Simulation summary

vacancy on a fourfold site neighboring Sn in HfO2 for Δμ(O) = −3 eV by r2SCAN (Freysoldt) → thermal trap depth of the first electron 2.25 eV, E_relax for the first trapped electron 1.58 eV, optical ionization energy of the first trapped electron 3.83 eV